Au3 Sn4, (100) slab, thickness: approx. 8 Å, indexing: ordered cell | PBEsol | N(E) within ~0.2 eV of EF: 0.512 states/eV per atom